Calculations on a (10-10)-oriented D024 Pt3Zr surface [P63/mmc, no. 194] (terminated by ZrPt over 4 Pt and, on the other side, terminated by 2 Pt over Zr2Pt2) with r²SCAN yield an average surface energy of 2.12 J m-2 and an average tensile surface stress (τ_11 + τ_22)/2 of 3.3 N/m.
With HSE, we obtain for a (33-1)-oriented Zn2MgTe3 surface [Cc, no. 9] (terminated by Zn2MgTe3 over Zn2MgTe3, from the bulk band edges) an electron affinity of 3.29 eV.
Calculations on interstitial Ge in ZrGeO4 [I41/a] with DD-RSH-CAM (remark: further charges may be stable) yield a trap level E_t − E_v (4+/2+) of 4.47 eV, a trap depth E_c − E_t (4+/2+) of 2.50 eV, a trap level E_t − E_v (2+/0) of 4.81 eV and a trap depth E_c − E_t (2+/0) of 2.16 eV.
Calculations on the (-221) face of fibrous red phosphorus (P) (terminated by P (out of 6 P) over 3 P (out of 7 P), 4 P, 4 P (out of 7 P), 5 P (out of 6 P) and 8 P, from the bulk band edges) with HSE yield an electron affinity of 3.69 eV.